Calculated properties

Task: estimate the DD-RSH-CAM result for Cr in an interstitial position (Cr_i) in Pb2ZrTiO6 [R3m].
Answer: nearest-neighbor Cr-O distance (charge state +1) 1.98 angstrom and nearest-neighbor Cr-O distance (charge state 0) 1.99 angstrom